DFT results

We ran TPSS on B19 TiAu in Pmma and found that its total magnetic moment per atom is 0.49 μB/atom.
We ran GGA-PBEsol on Cu2CrScO4 in C2/m and found that its total magnetic moment per atom is 0.00 μB/atom.
We ran r²SCAN+D3(BJ) on 1T-VTe2 in P-3m1 (-1.5% biaxial strain in the (0001) plane) and found that its total magnetic moment per atom is 0.43 μB/atom.
When InMnO3 in P63/mmc (under 3 GPa) is calculated with HSE, the total magnetic moment per atom is 0.80 μB/atom.
When Ru7Al2 in P-3m1 (cell parameters taken from Fe7Al2) is calculated with GGA-PBEsol, the total magnetic moment per atom is 0.11 μB/atom.
When H4FeO2Br2 in C2/m is calculated with GGA-PBEsol, the total magnetic moment per atom is 0.44 μB/atom.
When NaRhF6 in R-3 is calculated with SCAN+rVV10, the total magnetic moment per atom is 0.25 μB/atom.
We ran v2-sregTM on ordered Co5Si0.5Ge0.5 in C2/m and found that its total magnetic moment per atom is 1.24 μB/atom.
We ran HSE on Mn3NiN in P-4m2 and found that its total magnetic moment per atom is 0.00 μB/atom.
When NiAu in P4/nmm (under 8 GPa) is calculated with r²SCAN+rVV10, the total magnetic moment per atom is 0.30 μB/atom.
When MnNi7 in Fm-3m is calculated with OFR2, the total magnetic moment per atom is 0.99 μB/atom.
When BaLaV2O5 in P4/mmm is calculated with WC, the total magnetic moment per atom is 0.38 μB/atom.
When AuCrS2 in R-3m (+2% biaxial strain in the (10-10) plane, other dimensions held) is calculated with r²SCAN, the total magnetic moment per atom is 0.00 μB/atom.
We ran r²SCAN+rVV10 on BaNiZnCl6 in P312 and found that its total magnetic moment per atom is 0.22 μB/atom.
We ran WC on NbCoNiSi2 in I-4m2 and found that its total magnetic moment per atom is 0.06 μB/atom.
When TiP in P-6m2 is calculated with HISS, the total magnetic moment per atom is 0.47 μB/atom.
When MnFe2Co3 in P4/mmm ((110) biaxial strain, ε∥ = +2.4%, ε⊥ = 0) is calculated with BLYP, the total magnetic moment per atom is 2.30 μB/atom.
We ran HSE on Mn2PtPd in P4/mmm (remark: not the ground state) and found that its total magnetic moment per atom is 2.34 μB/atom.
We ran mBEEF on IrCo in Fddd and found that its total magnetic moment per atom is 0.86 μB/atom.
When Fe5Al3 in Im-3m is calculated with HSE, the total magnetic moment per atom is 1.70 μB/atom.
When CuAu-I-type PtMn (uniaxial strain ∥ [001]: +1.6%, transverse dimensions constant) is calculated with LDA (VWN), the total magnetic moment per atom is 0.00 μB/atom.
When TiTe2 in I4/mmm is calculated with HSE, the total magnetic moment per atom is 0.44 μB/atom.
When antiperovskite Co4N (biaxial ε∥ = -3%, (111) plane) is calculated with TASK, the total magnetic moment per atom is 1.39 μB/atom.
When Sr3Fe2PbO9 in P-3m1 is calculated with HSE, the total magnetic moment per atom is 0.53 μB/atom.
When Mn2Fe2HfZrSi4 in C222 is calculated with r²SCAN, the total magnetic moment per atom is 0.97 μB/atom.
We ran optB86b-vdW on CoCd2O3 in Cc (remark: not the ground state) and found that its total magnetic moment per atom is 0.51 μB/atom.
When Fe3Ni3Zn2C2 in Fmmm is calculated with WC, the total magnetic moment per atom is 0.49 μB/atom.
When YMnSi in P4/nmm is calculated with vdW-DF-cx, the total magnetic moment per atom is 0.62 μB/atom.
We ran DFT-LDA on Ba3Fe2PbO9 in P-3m1 (remark: not the ground state) and found that its total magnetic moment per atom is 0.50 μB/atom.
We ran rVV10 on TiAuCl6 in P-1 and found that its total magnetic moment per atom is 0.09 μB/atom.
When Fr2CuF5 in P4/mmm is calculated with HSE, the total magnetic moment per atom is 0.25 μB/atom.
We ran r²SCAN on TaRuPt4 in F-43m and found that its total magnetic moment per atom is 0.25 μB/atom.